formula & symmetry & method & incompressibility [GPa] \\
\hline
tetragonal AgZn2InO4 (silver zinc indium oxide) & I-42m & PBEsol & 122 \\
tetragonal ordered MnIn0.5Ga0.5 & P4/mmm & HISS & 61 \\
monoclinic AsSeCl & P2_1/m & HSE06+D3(BJ) & 26 \\
hexagonal TaPtSi (tantalum platinum silicide) & P6_3mc & PBEsol & 213 \\